[PBEsol0] ZnCdMgO₃ (space group No. 156), under 10 GPa pressure: calculated band gap = 2.68 eV
[PBEsol+SOC] Al3BP4 (space group Amm2), on the lattice of Ga3BP4: calculated band gap = 0.86 eV
[r²SCAN+rVV10] AuI (space group P-3m1): calculated band gap = 0.57 eV
[HSE06 hybrid DFT] CuNiLa₂ (space group No. 38), at the lattice parameters of La₂PdCu: calculated band gap = 0.00 eV
[LDA (VWN)] CuRhZrSc (space group No. 216): calculated band gap = 0.00 eV
[PBEsol+D3] Cu2ZnGeTe3S (space group Cm), +3.6% uniaxial strain along [010]: calculated band gap = 0.00 eV
[DFT (PBEsol)] CuNiIn₂ (space group No. 123): calculated band gap = 0.00 eV
[r2SCAN meta-GGA] TaZrLa₂Ge₂ (space group No. 71): calculated band gap = 0.00 eV
[HSE06 hybrid DFT] Zn₃Hg₂MgS₆ (space group No. 156), under 0.5 GPa pressure: calculated band gap = 1.86 eV
[HSE06 hybrid DFT] MoTa₃ (space group No. 63): calculated band gap = 0.00 eV
[GW (G0W0 from r²SCAN)] ordered Cd₀.₅Hg₀.₅Se (space group No. 8): calculated band gap = 0.47 eV
[DFT (PBEsol)] BaPbTe2 (space group R-3m), on the lattice of BaCaTe2: calculated band gap = 1.54 eV